Simulation summary

When Cu3Al(100) [Pmmn] on ZnV2O6(001) [C2/m] is calculated with r²SCAN+rVV10, the shortest film–substrate distance is 1.82 Å and the interfacial dipole energy is 0.21 eV. We ran r²SCAN+rVV10 on HfSiS(001) [P4/nmm] on InGaSb2(100) [P-4m2] [zincblende (110)] and found that its shortest film–substrate distance is 3.41 Å and its interfacial dipole energy is 0.30 eV. We ran r²SCAN+rVV10 on LaAlO3(110) [Pm-3m] on SiC2N4(110) [Pn-3m] and found that its shortest film–substrate distance is 1.61 Å and its interfacial dipole energy is 0.07 eV. We ran r²SCAN+rVV10 on P63/mmc Ti2AlC(0001) on C2/m As2Te3(100) and found that its shortest film–substrate distance is 2.52 Å and its interfacial dipole energy is 0.04 eV.